formula  symmetry  observed  method  result
Fe₃NiSi  R3m  -  r2SCAN meta-GGA  density 7.54 g/cm³; energy above competing phases 17 meV/atom; cohesive energy 4.90 eV/atom; states at Fermi level 0.35 per eV per atom
SrSb₂  P2₁/m  -  rev-vdW-DF2  density 5.83 g/cm³; energy above competing phases -18 meV/atom; states at Fermi level 0.17 per eV per atom
LiMgAs  F-43m  -  r2SCAN meta-GGA  density 3.01 g/cm³; energy above competing phases -88 meV/atom; cohesive energy 2.95 eV/atom
geikielite (magnesium metatitanate)  R-3  density = 3.91 g/cm³ (298 K)  r2SCAN meta-GGA  density 3.91 g/cm³; energy above competing phases -20 meV/atom; cohesive energy 6.22 eV/atom
eta-carbide Ti₃NiAl₂C  -  -  r2SCAN meta-GGA  density 4.80 g/cm³; energy above competing phases -49 meV/atom; cohesive energy 5.53 eV/atom; states at Fermi level 0.81 per eV per atom
HfOsGe  P-62m  -  r2SCAN meta-GGA  density 15.02 g/cm³; energy above competing phases 27 meV/atom; cohesive energy 6.77 eV/atom; states at Fermi level 0.39 per eV per atom
BaMg₂P₂  P-3m1  -  r²SCAN+rVV10  density 3.31 g/cm³; energy above competing phases -120 meV/atom; cohesive energy 3.72 eV/atom
Th2B2C3  Pnnm  -  r2SCAN meta-GGA  density 9.02 g/cm³; energy above competing phases -23 meV/atom; cohesive energy 7.27 eV/atom; states at Fermi level 0.18 per eV per atom
Mn₅Ge₃  P6₃/mcm  -  r2SCAN meta-GGA  density 7.30 g/cm³; energy above competing phases -32 meV/atom; cohesive energy 3.67 eV/atom; states at Fermi level 0.41 per eV per atom
NaYZrS₄  P2/m  -  r2SCAN meta-GGA  density 3.25 g/cm³; energy above competing phases 45 meV/atom; cohesive energy 5.19 eV/atom
MnNiRhIn  F-43m  -  r2SCAN meta-GGA  density 9.40 g/cm³; energy above competing phases 41 meV/atom; cohesive energy 4.28 eV/atom; states at Fermi level 0.26 per eV per atom
Ti₄TaC₄  I4/m  -  r2SCAN meta-GGA  density 6.78 g/cm³; energy above competing phases 55 meV/atom; cohesive energy 7.25 eV/atom; states at Fermi level 0.43 per eV per atom
cubic quadruple perovskite NdMn₇O₁₂  -  -  r2SCAN meta-GGA  density 5.82 g/cm³; energy above competing phases 14 meV/atom; states at Fermi level 0.16 per eV per atom
Bi₆IO₁₂  R-3  -  r2SCAN meta-GGA  density 8.65 g/cm³; energy above competing phases 47 meV/atom; cohesive energy 3.64 eV/atom
CaY₂Te₄  P2/m  -  r²SCAN+rVV10  density 5.06 g/cm³; energy above competing phases 13 meV/atom; cohesive energy 4.73 eV/atom
ordered BeTe₀.₅Se₀.₅  P-4m2  -  r2SCAN meta-GGA  density 4.69 g/cm³; energy above competing phases 42 meV/atom; cohesive energy 3.76 eV/atom
Sb2O5  C2/c  density = 6.7 g/cm³, cohesive energy = 4.2 eV per atom  r2SCAN meta-GGA  density 6.65 g/cm³; cohesive energy 4.17 eV/atom
Sr₂CuIn₃  Cm  -  r2SCAN meta-GGA  density 5.89 g/cm³; energy above competing phases 50 meV/atom; cohesive energy 2.90 eV/atom; states at Fermi level 0.60 per eV per atom
CoTa3S6  P6322  -  r2SCAN meta-GGA  density 7.60 g/cm³; energy above competing phases -16 meV/atom; cohesive energy 5.80 eV/atom; states at Fermi level 0.32 per eV per atom
Sb₂AsSe₂  C2/m  -  r2SCAN meta-GGA  density 5.71 g/cm³; energy above competing phases 0 meV/atom; cohesive energy 2.79 eV/atom
Ag₂HgSiSe₄  I-42m  -  r2SCAN meta-GGA  density 6.10 g/cm³; energy above competing phases 16 meV/atom; cohesive energy 2.94 eV/atom
cubic perovskite BZO  -  density = 6.26 g/cm³ (cubic, theoretical (X-ray) density)  r2SCAN meta-GGA  density 6.18 g/cm³; energy above competing phases -52 meV/atom; cohesive energy 6.85 eV/atom
pyrochlore Mn₂Sc₂O₇  -  -  r²SCAN+U  density 4.70 g/cm³; energy above competing phases -35 meV/atom
LiScGe  P4/nmm  -  r2SCAN meta-GGA  density 3.85 g/cm³; energy above competing phases 48 meV/atom; cohesive energy 3.86 eV/atom; states at Fermi level 0.30 per eV per atom